DFT results

Q: What does r2SCAN give for Mg substituting for Pd (site 2 of 2) in D022 NbPd3 in I4/mmm, #139 (1 in 27)?
A: The substitution energy is 0.5 eV.

Q: What does HSE06 give for the (100) surface of Ta2NiGe in P21/m (9.6 Å film)?
A: The work function is 3.6 eV.

Task: estimate the PBEsol result for AgAu8Cu6 in R-3.
Answer: density 14.29 g/cm³, mean distance to the nearest neighbour 2.563 Å, lattice constant a 7.304 Å, lattice constant c 15.58 Å, mean distance from Au to its 6 nearest neighbours 2.636 Å and mean distance from Ag to its 6 nearest neighbours 2.587 Å

Q: What does r2SCAN give for TaCo6Al5 in Cmmm, #65?
A: The density of states within about 0.4 eV of the Fermi level is 0.383 states/eV per atom, the spin polarisation near the Fermi level is 47.93 % and the largest spin moment on one atom is 0.617 μB.